We ran r2SCAN+rVV10 on BMoS₃ (P3̄m1) and found that its formation energy from the elements is -0.78 eV per atom.